Simulation summary

Crystal; System; Method; Remark; Result
gas-phase dissociative electron attachment e⁻ + TaCl4(StBu) → TaCl3(StBu)⁻ + Cl; -; B2GP-PLYP-D3(BJ)//ωB97X-D3(BJ); not checked against measurements; thermochemical threshold energy at 0 K 2.19 eV
amorphous In-Ga-Zn-O (In:Ga:Zn = 1:3:6); "O atom (bonded to 2 Ga and 1 Zn; 3.46 Å from the defect) at an O vacancy holding two H (charge +2; as one H on metal and a hydroxyl; the missing O was bonded to 1 Ga and 3 Zn; nearest metals Ga at 1.8 Å, Zn at 2.1 Å, Zn at 2.3 Å, Zn at 2.8 Å and Zn at 3.3 Å)"; HSE06 on r2SCAN geometries; "such values missed their lab check; a learned potential made the glass; the structure isn't a minimum in HSE06"; quadrupole coupling C_Q of ¹⁷O 5.71 MHz
amorphous Si3N4 surface carrying 4.3 × 10¹⁴ NH2/cm² and 4.3 × 10¹⁴ NH/cm²; "band of the antisymmetric N-H stretch of NH2 bonded to Si (the lower in wavenumber of 2 such; 2 modes per cell), simulation cell of 1.2 nm²"; rev-vdW-DF2; "such values missed their lab check in r2SCAN+rVV10; one small patch, and a learned potential made the glass"; harmonic wavenumber (intensity-weighted mean) 3458 cm-1
one Mo atom replacing one Si atom 6.1 Å under the Si-terminated (111) face of CoSi2; -; rev-vdW-DF2; "this method missed its lab check on pure metals; the thin clean slab is slightly more stable with its upper planes slid"; substitution energy (Mo taken from solid Mo, Si returned to solid Si) 0.52 eV
Si30C10O55H30 supercell representing OSG (SiCOH) with 1 terminal methyl per 3 Si; one H2O molecule, energetically preferred site in one glass model, centered 2.47 Å from the nearest atom of the unperturbed network, closest approach H–O at 1.90 Å; rev-vdW-DF2 on r2SCAN+rVV10 geometries; "not checked against measurements; the glass is a bond-switching model"; solution energy (from the free gas, negative if bound) -0.42 eV
fluorinated β-Ga2O3(010), with 11.6 F per nm²; reaction Ga(py)* + pyridine(g) → Ga(py)2* (py = pyridine) at a top Ga atom (originally bonded to 3 F and 2 O), 1.37 nm² cell; HSE06-D3(BJ)//r2SCAN+rVV10; "not checked against measurements; a state may be metastable; crowded by its periodic images; the surface is metastable, as it has a lower form"; reaction energy of the ligand's uptake -0.17 eV
a-InGaZnO (In:Ga:Zn = 2:1:2) with one O atom replaced by N; defect with q = 0, N coordination: 2 × Ga (1.83, 1.94 Å) + 1 × In (2.17 Å); r2SCAN; a learned potential made the glass; Bader charge of that N -1.15 e
a-InGaZnO4 obtained at a quenching rate of 270 K ps⁻¹; In atom (bonded to 6 O at 2.05 to 2.50 Å), undefected host, quenched structure no. 7; LAK on r2SCAN geometries; "such values missed their lab check, which had only other elements; a learned potential made the glass"; quadrupole coupling C_Q of ¹¹⁵In 361 MHz